According to LAK + Landauer transport, interstitial O at the Σ27 35.4° asymmetric GB (1 -4 1)/(-11 -4 5) in fcc Cu (rank 12 among 91 sites, lowest MLIP energy first, solute density 1.23 nm⁻²) (remark: the same calculation in r2SCAN missed its lab check on pure metals' clean boundaries; the solute changed the boundary's structure) has a specific resistance added to the clean boundary's of 0.131 fΩ m², a specific resistance of 0.302 fΩ m², a mean electron reflection probability of 25.4 % and a Landauer conductance per area of 0.8418 ×10¹⁵ S/m².
According to LAK + Landauer transport, the bcc Mo Σ9 (114)[1-10] symmetrical tilt grain boundary containing S (interstitially segregated, 4.75 solute atoms per square nanometre) (remark: the same calculation in r2SCAN missed its lab check on pure metals' clean boundaries; the solute changed the boundary's structure; may not be converged) has a specific resistance added to the clean boundary's of 0.296 fΩ m², a specific resistance of 1.25 fΩ m², a mean electron reflection probability of 59.8 % and a Landauer conductance per area of 0.4766 ×10¹⁵ S/m².
At the r2SCAN + Landauer transport level, N at the Σ5 (210)[001] symmetric tilt grain boundary in fcc Ir (interstitial, 3.03 solute atoms per nm²) (remark: this method missed its lab check on pure metals' clean boundaries; the solute changed the boundary's structure) shows a specific resistance added to the clean boundary's of 0.179 fΩ m², a specific resistance of 0.636 fΩ m², a mean electron reflection probability of 56.6 % and a Landauer conductance per area of 0.8893 ×10¹⁵ S/m².
According to LAK + Landauer transport, substitutional Mg on the Al site at the Σ5(310)[001] symmetric tilt grain boundary of CsCl-type RuAl (GB solute coverage = 1.18 atoms nm⁻²) (remark: the same calculation in r2SCAN missed its lab check on pure metals' clean boundaries; may not be converged) has a specific resistance added to the clean boundary's of 0.040 fΩ m², a specific resistance of 2.61 fΩ m², a mean electron reflection probability of 77.2 % and a Landauer conductance per area of 0.2961 ×10¹⁵ S/m².